{"formula": "a-SiO2 with 4.1 OH/nm²", "case": "reaction O-H* + O-POCl2* → (O)2POCl* + HCl (later ligand exchange; following O-H* + POCl3 → O-POCl2* + HCl; the grafted P is bonded to one O of the surface), periodic surface cell, 1.45 nm²", "xc": "transition-state theory on ωB97M-V//r2SCAN+rVV10", "remark": "r2SCAN+rVV10 missed its lab check on barriers; one patch of a glass that a learned potential made", "log10(k/s⁻¹) at 100 °C": -15.3, "log10(k/s⁻¹) at 200 °C": -9.6, "log10(k/s⁻¹) at 300 °C": -5.9, "log10(k/s⁻¹) at 400 °C": -3.3}